First-principles data

Q: What does DFT-r2SCAN give for an O atom (bonded to 2 In and 1 Ga; 3.00 Å from the defect) at interstitial H (charge -1; as a hydroxyl; nearest metals Zn at 2.4 Å, Zn at 2.5 Å, In at 2.6 Å, Zn at 3.0 Å and Ga at 3.4 Å) in glassy InGaZnO4 (remark: such values missed their lab check; a learned potential made the glass; metals trap two of the electrons, and in HSE06 such forms are almost never as stable as charge +1)?
A: The ¹⁷O C_Q is 3.86 MHz and the electric field gradient asymmetry parameter is 0.63.